Simulation summary

compound, space group, method, remark, result
ZrWO4, I41/amd, r²SCAN, -, computed E_g (direct) 1.60 eV
Sm2(CN2)3, R-3c, HSE, 4f levels left out, computed E_g (direct) 5.11 eV; computed electronic band gap E_g with SOC included 4.98 eV